First-principles data

NaLi2PS4 (space group I-42m) (temperature: 300) was studied in Boltzmann equation in PET-MAD, on a structure that the potential relaxed and DFT didn't, where its off-diagonal share of the lattice thermal conductivity at 300 K in an MLIP-based BTE calculation equals 24 %, its relative contribution of four-phonon processes to the scattering of heat-carrying modes at 300 K, from the Boltzmann transport equation with a machine-learned potential equals 35 % and its phonon mean free path at 50% cumulative lattice thermal conductivity at 300 K (BTE, machine-learning potential) equals 2.7 nm.
Within Boltzmann equation in PET-OMat, on a structure that the potential relaxed and DFT didn't, samarium vanadium oxide (SmVO₄) (space group I4₁/amd) (temperature: 300) is found to have an off-diagonal share of the lattice thermal conductivity at 300 K in an MLIP-based BTE calculation of 5 %, a relative contribution of four-phonon processes to the scattering of heat-carrying modes at 300 K, from the Boltzmann transport equation with a machine-learned potential of 8 % and a phonon mean free path at 50% cumulative lattice thermal conductivity at 300 K (BTE, machine-learning potential) of 32.5 nm.